Crystal  Space group  Method  Mean plasma frequency [eV]
cubic Ba2MgNbO6  No. 225  r²SCAN, from the Fermi surface  1.83
CaTaS3  Pnma  r²SCAN, from the Fermi surface  1.91
triclinic Ti4GeSi7  No. 2  r²SCAN, from the Fermi surface  2.95
cubic TlSnO3  No. 221  r²SCAN+rVV10, from the Fermi surface  3.60